Computed values

[r²SCAN] α-quartz O₂Si, Ga on the Si site adjacent to C on the O site (remark: C_O–Ga_Si(-3) may not be converged; C_O–Ga_Si can rearrange into a lower defect): pairing energy (energy cost of separating the pair) for C_O (q = -2) + Ga_Si (q = -1) ⇌ (C_O-Ga_Si) (q = -3) = -1.38 eV
[r2SCAN+U] O₅PSnV(100) [P1̄, #2], O-terminated, with Sn beneath: mean in-plane tensile surface stress = 1.2 N/m
[r2SCAN+rVV10 with HSE06 band edges] Mo₂O₈Zr [C2/m, #12], O interstitial: emission bandwidth at 300 K for electron capture by a center of charge +1 = 0.80 eV
[HSE] ClHIPu [R3m, #160]: calculated monolayer band gap = 2.99 eV
[HSE] triclinic CaO₅Si₂, Ca vacancy, 2i Wyckoff site with reduced coordinates (0.32, 0.96, 0.32): trap level Et − Ev (-1/0) = 0.91 eV, trap depth Ec − Et (-1/0) = 6.03 eV, trap level Et − Ev (-2/-1) = 1.58 eV, trap depth Ec − Et (-2/-1) = 5.36 eV
[r²SCAN] D019 GaTi₃(101̄0), TiGa-terminated, with 2 Ti beneath: perpendicular relaxation of the outermost gallium atoms away from the slab's central plane = -0.05 Å, perpendicular relaxation of the outermost titanium atoms away from the slab's central plane = 0.03 Å
[r²SCAN] Al2O3, Ca migration by the interstitial mechanism, corundum, charge +2 (remark: this method missed its lab check): 3D migration barrier = 3.19 eV
[r2SCAN with HSE06 band edges] Cd₂H₂O₆S [C2/c, #15], Cd vacancy, growth conditions giving the lowest defect formation energy: formation energy ΔEf with the Fermi level at the center of the bandgap = 3.05 eV
[r²SCAN] MgO₃Pd(101̄1) [R3c, #161], O-terminated, with Mg, O and Pd beneath, from the bulk band edges: IP = 6.26 eV
[r2SCAN with HSE06 band edges] As₂Co [P2₁/c, #14], Co vacancy (remark: further charges may be stable): trap level Et − Ev (0/+1) = 0.27 eV, trap depth Ec − Et (0/+1) = 0.01 eV
[HSE] Ti₀.₃₅₉Zr₀.₆₄₁S₂ [P3̄m1, #164], random alloy: calculated band gap = 1.28 eV
[HSE] Ni₀.₁₂₅Zn₀.₈₇₅WO₄ [P2/c, #13], random alloy: calculated band gap = 4.31 eV